compound & symmetry & system & functional & remark & result \\
\hline
Ca$_2$CuO$_3$ & Immm & - & r2SCAN linear response & - & spin-wave bandwidth (linear response) 473 meV; Weiss constant θ from linear-response J$_{ij}$ -374 K; magnon velocity v$_m$ calculated by the linear-response method 268.8 km s⁻¹; mean-field Néel temperature T_N from linear-response theory 485 K \\
Mg$_2$FeReO$_6$ & R3 & - & r2SCAN linear response & - & spin-wave bandwidth (linear response) 161 meV; Weiss constant θ from linear-response J$_{ij}$ 783 K; mean-field Curie temperature from linear-response theory 783 K; spin stiffness D from linear-response theory 792 meV Å² \\
LaOsO$_4$ & P2$_1$/c & - & r2SCAN linear response & - & spin-wave bandwidth (linear response) 166 meV; Weiss constant θ from linear-response J$_{ij}$ -668 K; magnon velocity v$_m$ calculated by the linear-response method 70.6 km s⁻¹; mean-field Néel temperature T_N from linear-response theory 731 K \\
Ca2La2Cu3O8 & I4/mmm & - & r2SCAN linear response & above the gap, and may be far too high & spin-wave bandwidth (linear response) 589 meV \\
OsSbO4 & P21/m & - & r2SCAN linear response & - & spin-wave bandwidth (linear response) 411 meV; Weiss constant θ from linear-response J$_{ij}$ -563 K; magnon velocity v$_m$ calculated by the linear-response method 122.0 km s⁻¹; mean-field Néel temperature T_N from linear-response theory 1184 K \\
Mn$_5$TeCl$_9$ & P2$_1$2$_1$2 & transition: Néel & r2SCAN linear response & probably too high & spin-wave bandwidth (linear response) 25 meV \\